Sb2S3 in C2, no. 5 by r²SCAN -> density 3.53 g/cm³, energy above competing phases 36 meV/atom, cohesive energy 3.06 eV/atom; vs experiment: Sb2S3 (Pnma): cohesive energy = 3.12 eV per atom (heats of formation); Sb2S3 (stibnite, Pnma): density = 4.6276 g/cm³ (X-ray)